Simulation summary

A surface Ni atom (bonded to H and 5 Si, and to Si of the adsorbate; 0.2 Å above the adsorbate-free surface's top heavy atom) beside intact adsorbed SiH3(NEt2) on bare NiSi(010), in the setting Pnma, whose b is the shortest axis (coverage 0.89 per nm²) was studied in PBEsol ΔSCF on r2SCAN+rVV10 geometries (remark: its lab check passed, but had no case like this; the thin slab distorts; the surface is metastable, as it has a lower form; its calibration, in a metal, may not carry over), where its core-level Ni 2p3/2 binding energy (from the Fermi level, calibrated to one measured line) equals 853.27 eV.